Computed values

compound  space group  method  energy of mixing from Ta3Pd2 and Ta3Cu2 in the I4/mmm structure [meV/atom]
Cu1 Pd1 Ta3  Fmm2  PET-MAD-S 1.6 (machine-learned potential)  -28.28